Compound; Method; Remark; Result
bcc tungsten (100) deposited on BaMoO3 (100); r2SCAN+rVV10; -; "work of separation 3.71 J/m²; shortest distance across 2.06 Å; contact potential 1.21 eV"
PtCoO2 (11-20) deposited on HgCdTe2 (001) [zincblende (100)]; r2SCAN+rVV10; -; "shortest distance across 2.45 Å; interface dipole 0.32 eV"
germanium selenide/zirconium nitride iodide bilayer; HSE06 with r2SCAN's spin-orbit shift; -; "calculated lower sheet's gap 1.168 eV; calculated upper sheet's gap 1.819 eV"
a-ZrO2 with a crystalline Ti3Nb overlayer, with 7 O/nm² at the interface; r2SCAN with HSE06 band edges; "a learned potential made the glass; doubtful"; hole barrier 4.106 eV